DFT results

SOGGA predicts that Hf2TiSnTe2S6 (space group Pm) (remark: doubtful: it includes the strain energy of another functional's geometry) has an E_form of -1.04 eV atom⁻¹.
r2SCAN gives MgCd2Sc6In3 (space group C2/m) an E_form of -0.43 eV atom⁻¹.
rev-vdW-DF2 gives Hf4Ti2Si3Ge (space group Cm) (remark: doubtful: it includes the strain energy of another functional's geometry) an E_form of -0.67 eV atom⁻¹.
r²SCAN+SOC gives HfTiSn (space group P-62m) an E_form of -0.40 eV atom⁻¹.
optB88-vdW predicts that TiIrAu (space group C2/m) (remark: doubtful: it includes the strain energy of another functional's geometry) has an E_form of -0.58 eV atom⁻¹.
LDA gives MgZr3Sc3Sn (space group Pm) an E_form of -0.20 eV atom⁻¹.
PBEsol predicts that Na2CdSiSe3S (space group Cm) has an E_form of -0.80 eV atom⁻¹.
PET-OMat-S (machine-learned potential) gives Y2MnSeS3 (space group R-3m) an E_form of -1.62 eV atom⁻¹.
PBEsol gives Sn2Ge3C (space group Imm2) an E_form of 0.41 eV atom⁻¹.
rev-vdW-DF2 gives TaVMo2O11 (space group R3m) an E_form of -2.35 eV atom⁻¹.
PBEsol predicts that Ba2AlSiP (space group P21/m) has an E_form of -0.63 eV atom⁻¹.
r²SCAN+D3(BJ)-ATM gives IrIn3 (space group Cmcm) an E_form of -0.25 eV atom⁻¹.
MS-PBEl gives a 2D slab of sodium zirconium chloride (space group R-3) (1 layer) (remark: doubtful: it includes the strain energy of another functional's geometry) an E_form of -1.87 eV atom⁻¹.
PET-MAD-S 1.6 (machine-learned potential) gives Pd7InSb2 (space group I4/mmm) an E_form of -0.47 eV atom⁻¹.
MACE-MPA-0+D3(BJ) (machine-learned potential) predicts that Cd4SiGeSe8 (space group Amm2) has an E_form of -0.48 eV atom⁻¹.
PBEsol predicts that Bi3SbS6 (space group Cmc21) has an E_form of -0.29 eV atom⁻¹.
HSE06 gives La6AgGa (space group I4/mmm) (remark: doubtful: it includes the strain energy of another functional's geometry) an E_form of -0.21 eV atom⁻¹.
r2SCAN gives TiPt5Au3 (space group Imm2) an E_form of -0.34 eV atom⁻¹.
r2SCAN gives Ni2Zr2Ge3 (space group Cmcm) an E_form of -0.65 eV atom⁻¹.
HSE06 gives NbCr2Se6 (space group C2/m) (remark: doubtful: it includes the strain energy of another functional's geometry) an E_form of -0.74 eV atom⁻¹.
PET-OMat-S (machine-learned potential) gives Mn3Co2 (space group C2/c) an E_form of -0.02 eV atom⁻¹.
PET-OMat-S (machine-learned potential) predicts that Rh3In2S2 (space group R-3m) has an E_form of -0.53 eV atom⁻¹.
PBEsol gives Sc3Ni8In (space group P3m1) an E_form of -0.48 eV atom⁻¹.
PBEsol gives KRbMnF5 (space group Pmmm) an E_form of -2.68 eV atom⁻¹.
WC gives SrSiVBiO8 (space group P3) an E_form of -2.02 eV atom⁻¹.
PET-OMat-S (machine-learned potential) gives CaPtZn2 (space group R3m) an E_form of -0.57 eV atom⁻¹.
PET-MAD-S 1.6 (machine-learned potential) predicts that Tl2SnFCl5 (space group I4mm) has an E_form of -1.45 eV atom⁻¹.
vdW-DF2 gives RhCo2Ni (space group I4/mmm) (remark: doubtful: it includes the strain energy of another functional's geometry) an E_form of 0.08 eV atom⁻¹.
MS-PBEl predicts that Y2Ni3B6 (space group Cmmm) (remark: doubtful: it includes the strain energy of another functional's geometry) has an E_form of -0.57 eV atom⁻¹.
HSE06 predicts that Li6Sn2SiF18 (space group P3) has an E_form of -2.98 eV atom⁻¹.
r²SCAN+rVV10 predicts that ScSb5Se6Te3 (space group Cm) (remark: doubtful: it includes the strain energy of another functional's geometry) has an E_form of -0.50 eV atom⁻¹.
HSE06 predicts that La3In2Ge (space group P-3m1) (remark: doubtful: it includes the strain energy of another functional's geometry) has an E_form of -0.67 eV atom⁻¹.